## Sc3InAl2N6 (space group Amm2)
HSE06 results
largest N–ligand distance in the first coordination shell: 2.353 Å

## V$_2$TiReS$_8$ (space group Amm2, no. 38)
PBEsol+DMFT results
long-time d-shell moment in the paramagnet (maximum over sites): 0.264 μB
maximum short-time (τ = 0) d-shell moment: 1.783 μB
quasiparticle mass enhancement: 1.158